When Y4Sc8In4CN15 (Fmm2) is calculated with r²SCAN (remark: doubtful), the highest spin magnetic moment among all atomic sites is 0.178 μB.
We ran PBEsol on Cd2MgO6Zn3 (Cm, #8) and found that its directionally averaged hole effective mass (harmonic mean) is 0.348 m0.
When a (11-20) slab of lanthanum yttriate (LaYO3) (P3m1, #156) (3.8 Å slab) is calculated with HSE06@PBE, the computed minimum direct energy gap is 4.579 eV.
We ran PBE+D3(BJ) on Te substituting for Sb in Al4As3Sb (Pmm2) (1 in 4) and found that its computed largest E_g near the Fermi energy is 0.930 eV and its computed energy gap between occupied and unoccupied states is 0.000 eV.